Simulation summary

compound & space group & functional & remark & result \\
\hline
YH₂Cl & P6/mmm & DFT (PBEsol) & without LO-TO splitting & highest zone-center phonon 1315 cm⁻¹ \\
ZrRhAs & Pnma & hybrid DFT (HSE06) & - & bulk modulus 197 GPa \\